{"compound": "La2 Sb1 Te3", "space_group": "P4/nmm", "method": "DFT (PBEsol)", "density of states within about 0.4 eV of the Fermi level [states/eV per atom]": 0.209, "shear modulus (Hill average) [GPa]": 32.83, "Young's modulus (Hill average) [GPa]": 83.44, "elastic constant C11 [GPa]": 102.3, "elastic constant C12 [GPa]": 56.81, "elastic constant C13 [GPa]": 33.86}
{"compound": "Zr2NiIr3", "space_group": "R-3m", "method": "HSE06 hybrid DFT", "density of states within about 0.4 eV of the Fermi level [states/eV per atom]": 0.734}
{"compound": "Nb5BGe3", "space_group": "P63/mcm", "system": "neutral Ge vacancy, 36-atom cell", "method": "DFT (PBEsol)", "density of states within about 0.4 eV of the Fermi level [states/eV per atom]": 0.498}
{"compound": "Au1 Ga2 Ni1 Rh4", "space_group": "P4/mmm", "method": "r2SCAN meta-GGA", "density of states within about 0.4 eV of the Fermi level [states/eV per atom]": 0.811, "spin polarisation near the Fermi level [%]": -15.51, "largest spin moment on one atom [μB]": 1.003}
{"compound": "ditantalum silicide", "space_group": "I4/mcm", "system": "substitutional Pt on the Ta site, 1 in 16", "method": "optB88-vdW", "density of states within about 0.4 eV of the Fermi level [states/eV per atom]": 0.573}
{"compound": "Ba1 Ga2 Mg5", "space_group": "Immm", "system": "neutral Mg vacancy (9-fold site), 32-atom cell", "method": "DFT-LDA", "density of states within about 0.4 eV of the Fermi level [states/eV per atom]": 0.455}
{"compound": "Cu1 Mn1 Sr1 Te3", "space_group": "P21/m", "method": "DFT (PBEsol)", "density of states within about 0.4 eV of the Fermi level [states/eV per atom]": 0.449, "spin polarisation near the Fermi level [%]": 63.54, "shear modulus (Hill average) [GPa]": 13.18, "Young's modulus (Hill average) [GPa]": 35.36, "largest spin moment on one atom [μB]": 3.857, "Poisson's ratio (Hill average)": 0.341}
{"compound": "Ba1 Ni2 P3", "space_group": "P21/c", "method": "TASK", "density of states within about 0.4 eV of the Fermi level [states/eV per atom]": 0.228}
{"compound": "Hf3 N8 V1 Zr4", "space_group": "R-3m", "system": "neutral Zr vacancy (site 2 of 2), 32-atom cell", "method": "r2SCAN meta-GGA", "density of states within about 0.4 eV of the Fermi level [states/eV per atom]": 0.252, "spin polarisation near the Fermi level [%]": 5.63, "net spin moment of the cell [μB]": 4.322, "largest spin moment on one atom [μB]": 1.865}
{"compound": "tantalum(IV) sulfide", "system": "substitutional N on the S site in a sheet, 7.14% N", "method": "r2SCAN meta-GGA", "remark": "doubtful: the average over energy may be far from the value at the Fermi level itself, and can even change the other way", "density of states within about 0.4 eV of the Fermi level [states/eV per atom]": 0.248}
{"compound": "Rh4 Y3 Zr1", "space_group": "P4/mmm", "system": "neutral Zr vacancy, 32-atom cell", "method": "HSE06 hybrid DFT", "density of states within about 0.4 eV of the Fermi level [states/eV per atom]": 0.379}
{"compound": "B6 Nb1 Sc2", "space_group": "P6/mmm", "method": "r2SCAN+rVV10", "density of states within about 0.4 eV of the Fermi level [states/eV per atom]": 0.171}
{"compound": "Cu5 Pt7", "space_group": "P4mm", "method": "DFT-LDA", "density of states within about 0.4 eV of the Fermi level [states/eV per atom]": 0.967}
{"compound": "Co3 Ge3 Ru1 Si1", "space_group": "R3", "method": "r2SCAN meta-GGA", "density of states within about 0.4 eV of the Fermi level [states/eV per atom]": 0.415, "spin polarisation near the Fermi level [%]": -27.08, "largest spin moment on one atom [μB]": 0.844}
{"compound": "Ba2 Nb5 O9", "space_group": "P4/mmm", "system": "substitutional Ca on the Ba site, 1 in 4", "method": "r2SCAN+SOC", "density of states within about 0.4 eV of the Fermi level [states/eV per atom]": 0.168}
{"compound": "Mo1 N3 Ta2", "space_group": "P-6m2", "system": "substitutional P on the N site (next to 6 Ta), 1 in 12", "method": "HISS", "density of states within about 0.4 eV of the Fermi level [states/eV per atom]": 0.222}
{"compound": "Cu4 Zn3", "space_group": "I4/mmm", "system": "substitutional Ga on the Zn site (next to 6 Cu and 8 Zn), 1 in 15", "method": "r2SCAN+rVV10", "density of states within about 0.4 eV of the Fermi level [states/eV per atom]": 0.243}
{"compound": "Al3N2As", "space_group": "P63mc", "method": "HSE03", "density of states within about 0.4 eV of the Fermi level [states/eV per atom]": 0.079}
{"compound": "Ni12AgSn3", "space_group": "P4/mmm", "method": "rev-vdW-DF2", "density of states within about 0.4 eV of the Fermi level [states/eV per atom]": 1.083, "spin polarisation near the Fermi level [%]": -19.37, "largest spin moment on one atom [μB]": 0.408}
{"compound": "Bi1 Fe1 O4", "space_group": "Cmmm", "system": "neutral Bi vacancy, 24-atom cell", "method": "HSE06 hybrid DFT", "density of states within about 0.4 eV of the Fermi level [states/eV per atom]": 0.117, "spin polarisation near the Fermi level [%]": 35.52, "net spin moment of the cell [μB]": 15, "largest spin moment on one atom [μB]": 3.536}
{"compound": "Li3 Tl1", "space_group": "Fm-3m", "system": "neutral Li vacancy (next to 4 Li and 4 Tl), 32-atom cell", "method": "vdW-DF", "density of states within about 0.4 eV of the Fermi level [states/eV per atom]": 0.398}
{"compound": "In1 Ni2 O4", "space_group": "I41/amd", "method": "DFT (PBEsol)", "density of states within about 0.4 eV of the Fermi level [states/eV per atom]": 0.429, "spin polarisation near the Fermi level [%]": 79.19, "largest spin moment on one atom [μB]": 1.153}
{"compound": "Mo5 Nb2 Ti1", "space_group": "I4/mmm", "method": "r2SCAN+SOC", "density of states within about 0.4 eV of the Fermi level [states/eV per atom]": 0.781}
{"compound": "Ta7NbC8", "space_group": "P2/m", "system": "neutral C vacancy (site 3 of 4), 32-atom cell", "method": "DFT (PBEsol)", "density of states within about 0.4 eV of the Fermi level [states/eV per atom]": 0.328}
{"compound": "Na1 Se8 Ti5", "space_group": "C2/m", "method": "DFT-LDA", "density of states within about 0.4 eV of the Fermi level [states/eV per atom]": 0.713}
{"compound": "SrAg2Si2", "space_group": "Fmmm", "method": "TASK", "density of states within about 0.4 eV of the Fermi level [states/eV per atom]": 0.266}
{"compound": "1T-silicon ditelluride", "system": "substitutional Ir on the Si site, 1 in 9", "method": "rev-vdW-DF2", "density of states within about 0.4 eV of the Fermi level [states/eV per atom]": 0.466}
{"compound": "Ag2 Au1 Sr1", "space_group": "R3m", "system": "substitutional Mg on the Ag site (10-fold site), 1 in 16", "method": "r2SCAN meta-GGA", "density of states within about 0.4 eV of the Fermi level [states/eV per atom]": 0.317}
{"compound": "Ge2 P2 Sr1", "space_group": "R-3m", "system": "substitutional S on the P site, 1 in 14", "method": "r2SCAN+rVV10", "density of states within about 0.4 eV of the Fermi level [states/eV per atom]": 0.190}
{"compound": "1T-platinum diselenide", "space_group": "P-3m1", "method": "r2SCAN+D3(BJ)", "density of states within about 0.4 eV of the Fermi level [states/eV per atom]": 0.211}
{"compound": "Ta2PdAl3", "space_group": "P63/mmc", "method": "DFT (PBEsol)", "density of states within about 0.4 eV of the Fermi level [states/eV per atom]": 0.389}
{"compound": "CaHf2Ni9", "space_group": "R-3m", "system": "neutral Hf-on-Ni antisite (site 2 of 3), 36-atom cell", "method": "r2SCAN meta-GGA", "density of states within about 0.4 eV of the Fermi level [states/eV per atom]": 0.823, "net spin moment of the cell [μB]": 0.000, "largest spin moment on one atom [μB]": 0.000}